Computed values

## monoclinic (P21/c) ZrO2 with N on 3.12% of the anion sites and Cl on 3.12% of the anion sites, fully relaxed Zr32O60N2Cl2 supercell
r2SCAN+rVV10 results
one third of the trace of the static dielectric tensor at fixed strain: 20.4
smallest principal component of the clamped static dielectric tensor: 17.0
intermediate principal component of the static permittivity tensor (clamped): 21.3
highest principal static k value at fixed strain: 22.9

## ZB indium monophosphide, C–vacancy complex (CP–VP), charge 0, C1 symmetry, local vibrational mode: the 2nd highest of 3
r²SCAN results
harmonic frequency ω: 529 cm⁻¹
ω_harm (64-site cell, 1 k-point): 536 cm⁻¹
vibrational frequency in the harmonic approximation with the defect's C labelled as ¹³C rather than ¹²C: 509 cm⁻¹

## hydroxylated rutile SnO2(110) with terminal OH at 4.7 nm⁻² and bridging OH at 4.7 nm⁻², reaction O-H* + Sn(OMe)4 → O-Sn(OMe)3* + MeOH (first ligand exchange), 1.29 nm² slab cell
transition-state theory on HSE06-D3(BJ)//r2SCAN+rVV10 results
remark: r2SCAN+rVV10 missed its lab check on barriers; a barrierless path may exist; a lower path may exist; other bonds change too; sensitive to the slab's thickness; the products lie above the transition state
log₁₀ of the first-order rate constant for reaction from the adsorbed state, in s⁻¹, at 100 °C: 5.4
log₁₀ of the first-order rate constant for reaction from the adsorbed state, in s⁻¹, at 200 °C: 7.0
log₁₀ of the first-order rate constant for reaction from the adsorbed state, in s⁻¹, at 300 °C: 8.0
log₁₀ of the first-order rate constant for reaction from the adsorbed state, in s⁻¹, at 400 °C: 8.7

## amorphous indium gallium oxide with an atomic In:Ga ratio of 3:1, Ga atom (bonded to 6 O at 1.97 to 2.08 Å), pristine, quenched model 7
LAK on r2SCAN geometries results
remark: such values missed their lab check; a learned potential made the glass
quadrupole interaction constant C_Q of the ⁷¹Ga nucleus: -14.5 MHz

## hexagonal lanthanum sesquioxide, Al–Y complex (AlLa–YLa), charge -1, spin 1/2, about Cs symmetry, nucleus: La with 7 O at 2.37 to 2.82 Å, 5.21 Å from the atom with the most spin
HSE results
∫(ρ↑ − ρ↓) dV over the atom's Voronoi cell: 0.061 electrons
p contribution to the site's PAW-sphere spin magnetisation: 0.002 electrons
atomic d spin population ρ_d (PAW sphere): 0.025 electrons
f-orbital spin population in the atom's PAW sphere: 0.007 electrons

## silicon(IV) oxide (SiO2) (space group P42/mnm), rutile type, tensile loading in the [110] direction, transverse and shear stresses relaxed
r²SCAN results
dilatation at 1% applied strain in tension: 0.8 %
dilatation at 2.5% applied strain in tension: 2.1 %

## amorphous indium zinc oxide with an atomic In:Zn ratio of 5:1, Zn atom (bonded to 4 O at 1.92 to 2.05 Å), pristine, quenched model 4
r2SCAN with semicore states results
remark: such values missed their lab check; a learned potential made the glass
⁶⁷Zn NMR quadrupolar coupling parameter C_Q: 18.0 MHz

## Al(CH3)2Cl adsorbed on Al/Rh-terminated RhAl(110) precovered with 15.8 Rh per nm², 1.01 nm² cell
RPBE//rev-vdW-DF2 results
remark: the same calculation in rev-vdW-DF2 missed its lab check on clean surfaces; an adsorbed state may be short-lived; it may split as it lands
adsorption energy E_ads (negative = bound): -1.06 eV
shift in adsorption energy vs. the clean surface (positive if weaker): -0.51 eV

## individual gold atom adsorbed on the (100) surface of copper under an equibiaxial compressive strain of 1.5%
r2SCAN+rVV10 results
remark: not checked against measurements
E_d (hopping, easiest direction): 0.568 eV
energy barrier for the exchange mechanism with a surface atom: 1.072 eV

## gallium mononitride (GaN) (space group P63mc), Ga primary knock-on atom (PKA), WZ, PKA coordinated by 4 N, 192 atoms, 0 K, [-0.73 1 -0.27 -0.28] recoil, 43° to a PKA→bonded neighbor vector, impact parameter b = 1.0 Å for N 3.6 Å downrange
r2SCAN molecular dynamics results
remark: not checked against measurements; the damage is inferred, as a replacement chain ran right across the periodic cell; from the kinematics of one head-on collision with a free atom
minimum incident Xe ion energy to transfer the threshold displacement energy (any surviving defect): 65.1 eV
E_min of electrons to transfer E_d (any surviving defect): 964 keV

## clean Ta(110), surface Ta atom (bonded to 10 Ta, and to O of the adsorbate; level with the adsorbate-free surface's top heavy atom; one of 4 alike) beside intact adsorbed Mo(CO)6, areal coverage of 0.81 per square nanometer
PBEsol ΔSCF on r2SCAN+rVV10 geometries results
remark: its lab check passed, but had no case like this
Ta 4f7/2 core-level binding energy relative to E_F (calibrated against one experimental peak): 22.15 eV
Ta 4f7/2 core-level shift with respect to the substrate line: 0.58 eV

## addition channel of the gas-phase MoOCl4 + HBr reaction leading to Mo(OH)BrCl4
PBE0-D3(BJ)//ωB97X-D3(BJ) results
remark: not checked against measurements
activation enthalpy ΔH‡ at 298 K for the singlet pathway from isolated reactants: 89.3 kJ/mol

## monoclinic HfO2(-111) hydroxylated with 2.3 nm⁻² terminal and 2.3 nm⁻² bridging OH, then with 4.6 nm⁻² of the OH exchanged for Cl, one impact of a neutral 25 eV Ar atom, normal incidence, impact parameters 0.71 Å to Cl (1.5 Å above the surface) and 0.86 Å to Hf (0.8 Å below), slab at 0 K, depth measured from the topmost host atom, positive inward
r2SCAN molecular dynamics results
remark: one trajectory, not a mean
potential energy gained by the system at time 219.7 fs: 11.43 eV

## alpha-Al2O3 (space group R-3c), Ga on Al's site next to Si on Al's site, charge 0, spin 1/2, about C3 symmetry, nucleus: Al with 6 O at 1.83 to 2.00 Å, 3.77 Å from the atom with the most spin, mean of 3 alike
PBEsol on HSE06 geometries results
remark: this charge is never the stable one; the isotropic part lacks core polarization
a_iso(²⁷Al): 10.8 MHz
²⁷Al anisotropic hyperfine constant b (A∥ = a + 2b): 0.32 MHz

## hydroxylated anatase TiO2(001) surface (4.7 terminal OH/nm²), N atom (bonded to 2 H and C, and to Ti of the surface) of intact adsorbed aniline, areal coverage of 0.78 per square nanometer
HSE06 ΔSCF on r2SCAN+rVV10 geometries results
remark: not checked against measurements; the real surface's full reconstruction is left out
ΔBE(N 1s) vs. N bonded to 2 H and C in C6H5NH2(g): 0.48 eV

## CH3CH(CH3)OH(ads) → CH3CH(CH3)O(ads) + H(ads) on Ir(111) at a PF3 precoverage of 2.9 nm⁻², simulation cell of 1.03 nm² in the surface plane
harmonic transition-state theory on r2SCAN+rVV10//rev-vdW-DF2 results
remark: the same calculation in rev-vdW-DF2 missed its lab check on clean surfaces' barriers; any barrier to entering the layer is left out; may be too fast, as any rise to the separated fragments isn't counted
log₁₀ of the reaction probability per gas-surface collision at 300 °C, without blocking by the layer: -0.5

## rhombohedral perovskite lanthanum aluminium oxide, Ca on the La site (CaLa), charge -1, atom: Al with 6 O at 1.89 to 1.92 Å, 3.3 Å from the defect
r²SCAN results
net Bader charge on Al in the ground state: 2.52 e
Al Bader charge variation ΔQ with respect to the perfect lattice: 0.00 e

## gaseous V2F10 in the saturated vapor over solid VF5, chain structure, space group Pnma, 8 formula units per primitive cell
r2SCAN+rVV10//rev-vdW-DF2 results
remark: the same calculation in rev-vdW-DF2 missed its lab check on differences between like compounds; melting and decomposition are ignored
mole fraction in the saturated vapor at a total pressure of 1 Torr: 0.0027

## GeSe (amorphous), one N2 molecule, at one cell's bottleneck, in a ring of 11 Ge and 5 Se atoms, centred 1.8 Å from the nearest atom of the undisturbed glass, closest contact N to Se 2.88 Å
r2SCAN+rVV10 results
remark: a learned potential made the glass; the top is approximate, as no saddle converged
length of the diffusive jump over the energy barrier: 4.6 angstrom
maximum net displacement of a glass atom in the jump over the barrier: 0.8 angstrom
diffusion barrier of that individual hop from its less stable site, with coarser settings: 0.43 eV
single-hop migration barrier from the deeper site (coarser settings): 1.13 eV

## amorphous multicomponent oxide with In, Ga and Zn cations in a mole ratio of 3:1:1, O atom (bonded to 1 In, 1 Ga and 2 Zn; 4.00 Å from the defect) at an O vacancy (charge +2; the missing O was bonded to 2 In and 1 Ga; nearest metals Ga at 1.8 Å, In at 2.0 Å, In at 2.5 Å, In at 3.4 Å and Zn at 3.5 Å)
HSE06 on r2SCAN geometries results
remark: such values missed their lab check; a learned potential made the glass; includes a lasting rearrangement of the glass
¹⁷O NMR quadrupolar coupling parameter C_Q: -2.87 MHz

## Ge(110) capped by a monolayer of F, one on each topmost Ge, etch step (*Ge)(*GeF)2GeF + MeOH(g) → (*Ge)(*GeF)2Ge(OCH3) + HF(g) (MeOH replacing F), lateral cell area of 1.36 nm²
ωB97M-V//r2SCAN+rVV10 results
remark: not checked against measurements
pre-reaction adsorption energy, negative for a bound state: -0.75 eV
net reaction energy including product desorption, relative to the separated reactants: -0.10 eV
energy of the adsorbed products relative to the separated reactants, before desorption: -0.46 eV
energy of the desorbed gaseous product relative to its adsorbed state: 0.36 eV

## otherwise clean 2×2-reconstructed GaAs(111)A, reaction PH3(g) + CH3* → PH2* + CH4(g) (exchange with a surface group; the molecule's H atom bonds to the surface group's C atom, and the rest of the molecule stays on the surface) at a surface Ga atom, H on an adjacent As, 1.66 nm² surface cell
transition-state theory on HSE06-D3(BJ)//r2SCAN+rVV10 results
remark: not checked against measurements
log10 of the gas-surface reaction rate in s⁻¹ per free site at a reactant gas pressure of 1 Torr and 400 °C: -1.1
log10 of the gas-surface reaction rate in s⁻¹ per free site at a reactant gas pressure of 1 Torr and 550 °C: -0.5
log10 of the gas-surface reaction rate in s⁻¹ per free site at a reactant gas pressure of 1 Torr and 700 °C: -0.1
log₁₀ of the first-order rate constant for reaction from the adsorbed state, in s⁻¹, at 400 °C: 3.6
log₁₀ of the first-order rate constant for reaction from the adsorbed state, in s⁻¹, at 550 °C: 5.1
log₁₀ of the first-order rate constant for reaction from the adsorbed state, in s⁻¹, at 700 °C: 6.1

## MoOBr3 on the Si-terminated (110) surface of Mo5Si3
detailed balance with unit sticking on rev-vdW-DF2 results
remark: this method missed its lab check on binding energies
common logarithm of the desorption rate coefficient k_des in s⁻¹ at 200 °C: -18.3
common logarithm of the desorption rate coefficient k_des in s⁻¹ at 300 °C: -11.7
common logarithm of the desorption rate coefficient k_des in s⁻¹ at 400 °C: -7.1

## H elimination from adsorbed CH3CHCH2 to adsorbed CH2CHCH2 on Si-terminated IrSi(011) (lattice axes b < a < c) carrying 15.3 preadsorbed Si/nm², simulation cell of 1.57 nm² in the surface plane
optB88-vdW//rev-vdW-DF2 results
remark: the same calculation in rev-vdW-DF2 missed its lab check on clean surfaces' barriers; the barrier may be too high, as the path starts above the reactants' lowest state; the layer is metastable
apparent activation barrier, referenced to the gas-phase reactant: -0.21 eV
change in transition-state energy from the clean surface, with both energies relative to the gas: 0.24 eV